Simulation summary

Calculations on rhombohedral Rb₂FeZnF₆ in R3m, #160 with PBE+U yield a net magnetic moment μ of 0.40 Bohr magnetons per atom.
Calculations on orthorhombic VSe in Cmcm, #63 with PBE+U yield a net magnetic moment μ of 0.00 Bohr magnetons per atom.
With PW91, we obtain for tetragonal Mn₃Co₃GaGe in P4mm, #99 (+2% strain applied along the [001] axis) a net magnetic moment μ of 1.18 Bohr magnetons per atom.
With rSCAN, we obtain for MnFe3 in P4/mmm (+2% biaxial strain in the (110) plane) a net magnetic moment μ of 2.78 Bohr magnetons per atom.
Calculations on orthorhombic MnPd₂Ni in Pmm2, #25 with LDA yield a net magnetic moment μ of 1.00 Bohr magnetons per atom.
With HSE, we obtain for trigonal Cr₅P₄I₄ in P3m1, #156 a net magnetic moment μ of 1.08 Bohr magnetons per atom.
With LDA, we obtain for monoclinic WTi₃O₈ in C2/m, #12 (+1% (001) biaxial strain) a net magnetic moment μ of 0.00 Bohr magnetons per atom.
With GGA-PBEsol, we obtain for tetragonal MnFeNi₆ in P4/mmm, #123 a net magnetic moment μ of 1.22 Bohr magnetons per atom.
With GGA-PBEsol, we obtain for cubic BeCo in Pm-3m, #221 a net magnetic moment μ of 0.19 Bohr magnetons per atom.
With r²SCAN, we obtain for BaCoFeF7 in C2 a net magnetic moment μ of 0.00 Bohr magnetons per atom.
Calculations on cubic Mg₄OsN₄ in P-43m, #215 with LAK (remark: doubtful) yield a net magnetic moment μ of 0.13 Bohr magnetons per atom.
With GGA-PBEsol, we obtain for orthorhombic Mn₂AuAl in Pmmm, #47 (+1.5% (001) biaxial strain) a net magnetic moment μ of 1.53 Bohr magnetons per atom.
With GGA-PBE, we obtain for orthorhombic Co₇P₅Sb₂ in Cmc2₁, #36 a net magnetic moment μ of 0.00 Bohr magnetons per atom.
With rev-vdW-DF2, we obtain for FeNiI4 in C2/m a net magnetic moment μ of 0.99 Bohr magnetons per atom.
With mBJ, we obtain for rutile MnF₂ (remark: not the ground state) a net magnetic moment μ of 1.67 Bohr magnetons per atom.
With GGA-PBEsol, we obtain for monoclinic CoPd₂Ni₃ in C2, #5 (-1% strain applied along the [001] axis) a net magnetic moment μ of 0.75 Bohr magnetons per atom.